When C_O in the TiN(001)/a-Al$_{2}$O$_{3}$/TiN(001) stack with 5.2 excess O per nm² (in the a-Al$_{2}$O$_{3}$ dielectric, 8.7 Å from the terminating plane of the electrode at interface 1, first shell of 3 Al, density per area 8.6×10¹³ cm⁻²) is calculated with LAK (remark: one site in one model; includes another atom's leaving its site), the charge state of the defect when the electrode sets the Fermi level is 2 e, the ΔN$_{Bader}$ of the electrode due to the defect (positive for electrons gained) is 0.73 and the net Bader charge of the C atom is -0.29 e.